We ran WC on ordered MgSn0.5Ge0.5As2 (I-4, #82) (remark: without LO-TO splitting) and found that its highest optical phonon frequency at Γ is 298 cm-1.